gas-phase reaction Mo(thd)3 + H2 → MoH(thd)2 + Hthd, thd: 2,2,6,6-tetramethyl-3,5-heptanedionato by transition-state theory on ωB97M-V//PBE0-D3(BJ) (remark: not checked against measurements; the saddle lies below the separated products; oxidative addition wasn't searched) => log10 of the effective first-order rate constant in s⁻¹ for 100 Pa of coreactant at 200 °C -11.4, log10 of the effective first-order rate constant in s⁻¹ for 100 Pa of coreactant at 300 °C -8.8, log10 of the effective first-order rate constant in s⁻¹ for 100 Pa of coreactant at 400 °C -6.9
Si(100)-(2×1) slab with one H per dimer atom, after 2.5 HF molecules per nm² are adsorbed, removal of one surface atom as SiF3(g), 1.18 nm² slab cell by rev-vdW-DF2//r2SCAN+rVV10 (remark: not checked against measurements; a rebuilt layer, which a real surface needn't reach; an upper bound) => removal energy at the easiest site found, with any ligands taken from the surface 2.70 eV